DFT results

reaction Ru(EtCp)2* → Ru(EtCp)* + (EtCp)* on Ru(0001) precovered with 7.5 CO per nm², simulation cell of 1.59 nm² in the surface plane
functional: harmonic transition-state theory on rev-vdW-DF2
remark: this method missed its lab check on clean surfaces' barriers; DFT didn't follow the whole path; may be too fast, as any rise to the separated fragments isn't counted
200 °C forward rate constant, log10(k/s⁻¹): -0.1
300 °C forward rate constant, log10(k/s⁻¹): 2.1
400 °C forward rate constant, log10(k/s⁻¹): 3.7

elementary step CH3OH* → CH3O* + H* on O-covered Ir(111) with 9.7 preadsorbed O atoms per nm², simulation cell of 1.03 nm² in the surface plane
functional: harmonic transition-state theory on RPBE//rev-vdW-DF2
remark: the layer rearranges into a higher form than its reference, and a lower one may exist; the barrier may be too high, as the path starts above the reactants' lowest state; the search may have missed a lower arrangement of the layer; the reactant is unbound in this method, so this means little
200 °C forward rate constant, log10(k/s⁻¹): -1.4
300 °C forward rate constant, log10(k/s⁻¹): 1.0
400 °C forward rate constant, log10(k/s⁻¹): 2.7

the reaction (CH3)2NNH2* → N(CH3)2* + NH2* on Mo(110) precovered with 3.6 PF3 per nm², 1.12 nm² cell
functional: harmonic transition-state theory on optB88-vdW//rev-vdW-DF2
remark: the same calculation in rev-vdW-DF2 missed its lab check on clean surfaces' barriers; may be too fast, as any rise to the separated fragments isn't counted
200 °C forward rate constant, log10(k/s⁻¹): 10.0
300 °C forward rate constant, log10(k/s⁻¹): 10.6
400 °C forward rate constant, log10(k/s⁻¹): 11.1

reaction Rh(MeCp)(chd)* → Rh(cyclo[CH2CHCHCHCHCH])(MeCp)* + H* on Rh(111) precovered with 7.6 CO per nm², 1.57 nm² cell, chd: 1,3-cyclohexadiene
functional: harmonic transition-state theory on rev-vdW-DF2
remark: this method missed its lab check on clean surfaces' barriers; the barrier may be too high, as the path starts above the reactants' lowest state; may be too fast, as any rise to the separated fragments isn't counted
200 °C forward rate constant, log10(k/s⁻¹): 5.3
300 °C forward rate constant, log10(k/s⁻¹): 6.7
400 °C forward rate constant, log10(k/s⁻¹): 7.7